First-principles data

quicklime (space group Pm-3m, cubic) (pressure: 2 GPa) was studied in AM05, where its m_e* equals 0.57 m0. As measured, CaO (phase not stated) at ambient pressure has an electron mass of 0.5 m_e (700 K, Hall mobility). GeC2O4 (space group C2/c) was studied in r2SCAN+rVV10 (remark: doubtful), where its m_e* equals 3.49 m0. C20H28Br2O4 (space group P21/c) (at 2 GPa) was studied in rVV10 (remark: doubtful: two programs disagree under rVV10), where its m_e* equals 7.74 m0. Li2ZnGeS4 (space group Ama2, orthorhombic) was studied in DFT-r2SCAN (remark: doubtful), where its m_e* equals 0.36 m0.